Task: estimate the SevenNet-0 (machine-learned potential) result for TaTiLaO6 [P-31c, #163].
Answer: E_form -3.23 eV atom⁻¹

Task: estimate the PBEsol result for YZnSn2 [P4/nmm].
Answer: E_form -0.53 eV atom⁻¹